{"formula": "AlVO₃ (aluminum vanadium oxide)", "sg": "R3̄, #148", "xc": "r2SCAN+U", "incompressibility [GPa]": 239}